Computed values

According to r²SCAN, tetragonal intermetallic WMoCr2 (P4/mmm) has an elastic constant (C11) of 498 GPa, an elastic constant (C12) of 146 GPa, an elastic constant (C13) of 146 GPa, an elastic constant (C33) of 498 GPa, an elastic constant (C44) of 109 GPa and an elastic constant (C66) of 109 GPa.
According to r²SCAN, trigonal sodium lithium zinc sulfide (NaLiZnS2) (P3m1) has a nearest neighbours (Zn–S) of 2.31 Å, a nearest neighbours (Li–S) of 2.35 Å and a nearest neighbours (Na–S) of 2.82 Å.
At the r²SCAN level, cubic lithium tantalum osmium germanide (LiTaOsGe) (F-43m) shows a mean electron effective mass of 0.39 electron masses.
At the r²SCAN level, MnNi2Pt8 (C2/m) shows a resistivity times mean free path along worst axis of 18.9 ×10⁻¹⁶ Ω m² and a spin polarisation of current of 29 %.
According to r²SCAN+rVV10, monoclinic IrTe2S6 (C2/m) has a reflectance (450 nm) of 39 %, a reflectance (550 nm) of 37 %, a reflectance (633 nm) of 33 % and a reflectance (650 nm) of 33 %.
According to HSE, tetragonal calcium manganese oxide (Ca2MnO4) (I4/mmm) has a computed band gap of 2.56 eV.
According to r²SCAN shifted to the HSE06 gap, tetragonal potassium lithium zinc sulfide (KLiZnS2) (I-4m2) has a refractive index at 589 nm (across c) of 2.14 and a refractive index at 589 nm (along c) of 2.09.
At the r²SCAN+rVV10 level, NiB12H12 (C2/c) (remark: elastically unstable) shows an elastic constant (C11) of 161 GPa, an elastic constant (C12) of 2.1 GPa, an elastic constant (C13) of 3.4 GPa, an elastic constant (C22) of 18.7 GPa, an elastic constant (C23) of 5.3 GPa and an elastic constant (C33) of 16.7 GPa.